Simulation summary

| crystal | space group | functional | bulk elastic modulus [GPa] |
|---|---|---|---|
| tetragonal KAlF4 | No. 119 | PET-MAD-S 1.6+D3(BJ) (machine-learned potential) | 29 |
| trigonal Cd2HgS3 | No. 156 | PET-MAD-S 1.6 (machine-learned potential) | 58 |